A15 RhCr3 by HISS -> electronic DOS in a window of about ±0.2 eV centered on the Fermi energy 0.742 states/eV per atom
Pb2Ca [#166] by PBEsol -> C13 23.12 GPa, C33 56.68 GPa, C44 24.79 GPa, Poisson's ratio (Voigt–Reuss–Hill average) 0.266, aggregate compressional wave velocity VP 2.747 km/s, speed of sound (shear waves, polycrystal) 1.550 km/s
WNbGe2Si2 [#12] by r²SCAN -> electronic DOS in a window of about ±0.2 eV centered on the Fermi energy 0.244 states/eV per atom
Sn3SiC [#46] by AM05 -> computed Eg 0.0 eV
WV2CrN4 [#187], uniaxial strain ε = -1.5% along [0001] by SOGGA -> V/N 9 Å3/atom
Pt3V [#139], lattice parameters set to VAg3 values by r2SCAN-L -> electronic DOS in a window of about ±0.2 eV centered on the Fermi energy 0.964 states/eV per atom, mean magnitude of the group velocity on the Fermi surface 3.117 10⁵ m/s, spin polarization near the Fermi level 49.72 %, maximum local spin moment 1.335 Bohr magnetons [experimental value: unstrained Pt3V (phase not stated): ordered moment = 1 μB (for V, 1.7 K, atomically ordered)]
TaMoTiO6 [#163], uniaxial strain ε = -3% along [11-20] by r²SCAN -> V/N 11 Å3/atom
Mg2Ba2Sb3 [#12], +1% strain along [001], no Poisson relaxation by r²SCAN -> hole conductivity effective mass (directional harmonic mean) 0.452 m_0, E_strain 0.705 meV atom⁻¹, uniaxial tensile stress (negative in compression) 0.710 GPa
NiAgCuAl [Pmmm] by MACE-MPA-0 (machine-learned potential) -> V/N 14 Å3/atom
InAlLa2O6 [#148] by MS2 -> median optical transition energy 8.576 eV
GaInZnSe3Te [#1] by revM06 -> computed Eg 3.4 eV
CaWSe4 [I41/a] by PBEsol -> strong optical absorption onset E_onset at 10 μm⁻¹ 1.331 eV, reflectivity R(λ = 589 nm) 35.19 %, optical constant n at 589 nm 3.257, extinction coefficient κ (λ = 589 nm) 1.407, optical constant n at 193 nm 1.641, extinction coefficient κ (λ = 193 nm) 1.380
CoSc5 [#12], biaxial ε∥ = +1%, (001) plane by vdW-DF -> electronic DOS in a window of about ±0.2 eV centered on the Fermi energy 1.351 states/eV per atom
NiSn2F6 [#147], spin polarization neglected by rVV10 -> ΔE relative to the ferromagnetic (FM) start 1243 meV per Ni atom
hexagonal mercury(II) oxide by HSE06 -> computed Eg 2.1 eV [experimental value: HgO (Pnma): band gap = 2.21 eV (300 K)]
V3Co [Pm-3n], -1% biaxial strain in the (110) plane by HISS -> electronic DOS in a window of about ±0.2 eV centered on the Fermi energy 0.258 states/eV per atom, E_strain 3.401 meV atom⁻¹, mean in-plane stress σ∥ (positive = tensile) -4.650 GPa